Computed values

Calculations on 3C-SiC:VV⁰ [cap: 3 × Sn, strain (%): (+2, +2, +2)] with ΔSCF r2SCAN with Berry-phase dipoles yield a Stark dipole moment along z of -4.35 D.